Computed values

Task: estimate the r²SCAN result for Ba1 Ga1 Pt1 Zn2 [Imm2].
Answer: resistivity times mean free path along worst axis 33.3 ×10⁻¹⁶ Ω m²

Task: estimate the r²SCAN result for Cu1 Pd2 Zn3 Zr3 [P-62m].
Answer: resistivity times mean free path along worst axis 31.2 ×10⁻¹⁶ Ω m²

Task: estimate the r²SCAN result for C2 Rh1 Ti3 [P6₃/mmc].
Answer: resistivity times mean free path along worst axis 28.2 ×10⁻¹⁶ Ω m²

Q: What does r²SCAN give for Ag1 Ga4 Zn3 [C2/m]?
A: The resistivity times mean free path along worst axis is 16.6 ×10⁻¹⁶ Ω m².